Within r2SCAN meta-GGA, a neutral Br vacancy (3-fold site) in Rb2PoBr6 (space group I4/m) (36-atom cell) is found to have a largest shift of a host atom of 0.545 Å.

A boron-on-carbon substitution (site 1 of 2) in dimolybdenum carbide (space group P-31m) (site fraction 1/9) was studied in BEEF-vdW, where its density of states within about 0.4 eV of the Fermi level equals 0.645 states/eV per atom.

Au substituting for Rh (site 1 of 3) in La2Rh5B4 (space group Fmmm) (1 in 15) was studied in r2SCAN meta-GGA, where its substitution energy equals 1.97 eV.

In6CPN (space group P-1) was studied in PET-MAD-S 1.6 (machine-learned potential), where its bulk modulus equals 55 GPa.

Within DFT-LDA, the CoPdNi3(11-20) surface (space group R3m) (t_film = 6.3 Å) is found to have a density of states within about 0.2 eV of the Fermi level of 1.552 states/eV per atom, a spin polarisation near the Fermi level of -74.05 % and a largest spin moment on one atom of 1.898 μB.

A neutral manganese antisite on the germanium site in Mn6BGe2 (space group P31m) (27-atom simulation cell, with respect to the elemental phases) was studied in r²SCAN+rVV10, where its defect formation energy equals 2.21 eV.

ordered InSe0.5S0.5 (space group Imm2) was studied in r²SCAN+D3(BJ), where its hole mass (harmonic mean over directions) equals 0.292 m_e.

Within DFT (PBEsol), a neutral vanadium antisite on the platinum site (site 1 of 5) in TaVPt14 (space group P4/mmm) (supercell size: 32 atoms) is found to have a density of states within about 0.4 eV of the Fermi level of 0.980 states/eV per atom, a spin polarisation near the Fermi level of 12.94 %, a net spin moment of the cell of 1.335 μB and a largest spin moment on one atom of 0.700 μB.

ordered In0.25Al0.75P0.5Sb0.5 (space group R3m) was studied in PET-MAD-S 1.6 (machine-learned potential), where its energy of formation equals -0.37 eV/atom.

Within PBEsol+SOC, a sodium-on-silicon substitution in low quartz (silica) (16.7% Na-doped) is found to have a largest orbital moment on one atom, in size of 0.002 μB.

Hf6CO2 (space group P-31m) was studied in HSE06 hybrid DFT, where its bulk modulus equals 179 GPa.

Within r2SCAN meta-GGA, the (11-20) surface of Ca4PdAu2Ag (space group R-3m) (12.6 Å film) is found to have a work function of 2.86 eV.

A neutral vanadium vacancy (site 3 of 7) in V13Mo3 (space group Amm2) (in the molybdenum-rich limit, using a cell of 32 atoms) was studied in r2SCAN meta-GGA, where its defect formation energy equals 2.91 eV.

Within HSE06 hybrid DFT, La2Ru3Fe (space group R-3m) is found to have a density of states within about 0.4 eV of the Fermi level of 0.580 states/eV per atom, a spin polarisation near the Fermi level of -25.40 % and a largest spin moment on one atom of 3.320 μB.

A neutral iridium antisite on the gallium site in TiIr2Ga (space group I4/mmm) (supercell size: 32 atoms) was studied in r2SCAN meta-GGA, where its mean outward shift of the defect site's first shell of neighbours equals -0.014 Å and its largest shift of a host atom equals 0.170 Å.

the TlMnSbI6(11-20) surface (space group P312) (t_film = 15.0 Å) was studied in HSE06 hybrid DFT, where its calculated band gap equals 3.02 eV.

A tungsten-on-titanium substitution (site 4 of 5) in Ti5VC2N4 (space group Cm) (site fraction 1/15) was studied in mBEEF (remark: doubtful: it includes the strain energy of another functional's geometry), where its substitution energy equals 4.00 eV.

Cu7Au (space group P-6m2) was studied in r2SCAN meta-GGA (remark: doubtful), where its energy of mixing from Cu and Au in the P63/mmc structure equals -3.988 meV/atom.

A germanium-on-tin substitution in SnPt2S4Se2 (space group P3m1) (site fraction 1/4) was studied in r²SCAN+D3(BJ), where its lattice constant a equals 3.620 Å, its lattice constant c equals 16.45 Å, its mean distance from the doped site to its 6 nearest neighbours equals 2.504 Å and its change in volume per atom equals -0.902 %.

The (100) surface of In2AlAs2Sb (space group I-4m2) (8.6 Å film) was studied in HSE06 hybrid DFT, where its electron affinity equals 3.76 eV.

Within r²SCAN+rVV10, a 2D form of BaPb2C2O6F2 (space group R-3m) (1 monolayer) is found to have an electron affinity of 1.04 eV.

Pb substituting for Ga in V2GaC (space group P63/mmc) (1 in 8) was studied in HISS, where its density of states within about 0.4 eV of the Fermi level equals 0.391 states/eV per atom.

Within r2SCAN meta-GGA, a neutral molybdenum vacancy (next to 5 Se and 1 Te) in a sheet of ZrMo2Se4Te2 (27-atom simulation cell, with respect to the elemental phases) (remark: doubtful: it includes the strain energy of another functional's geometry) is found to have a defect formation energy of 4.39 eV.

Within DFT-LDA, the Sc4NS(010) surface (space group C2/m) (t_film = 10.0 Å) is found to have a calculated band gap of 0.00 eV.

A 2D form of ordered W0.5Mo0.5S1.5Se0.5 (space group C2/m) (3 ML) was studied in HSEsol (remark: doubtful), where its ionization energy equals 5.37 eV.

Within r2SCAN meta-GGA, PtZn (space group Pmmn) is found to have a density of states within about 0.4 eV of the Fermi level of 0.297 states/eV per atom.

the ZnAlAsS(11-20) surface (space group R3m) (t_film = 9.8 Å) was studied in r2SCAN meta-GGA, where its ionization energy equals 5.81 eV.

Within rev-vdW-DF2, ordered Ta2Se0.5S0.5 (space group Imma) is found to have an energy of formation of -0.55 eV/atom.

ZrGe3S2Se6 (space group P1) was studied in rev-vdW-DF2, where its density equals 5.068 g/cm³, its mean distance to the nearest neighbour equals 2.489 Å, its lattice constant a equals 6.224 Å, its lattice constant b equals 7.323 Å, its lattice constant c equals 7.326 Å and its mean distance from Zr to its 6 nearest neighbours equals 2.653 Å.

Within r²SCAN+D3(BJ), a neutral sulfur antisite on the selenium site (site 5 of 5) in TaSn2SSe5 (space group P3m1) (supercell size: 36 atoms) is found to have a mean outward shift of the defect site's first shell of neighbours of -0.059 Å and a largest shift of a host atom of 0.064 Å.

Within r2SCAN meta-GGA, the LaCoAs2(100) surface (space group P4/nmm) (t_film = 11.7 Å) (remark: doubtful) is found to have a work function of 3.60 eV.

Within r2SCAN meta-GGA, the (100) surface of TiPt8 (space group I4/mmm) (16.6 Å film) is found to have a mean distance to the nearest neighbour of 2.703 Å, a distance between the film's outermost nuclei of 15.16 Å and a shortest distance between two atoms of 2.665 Å.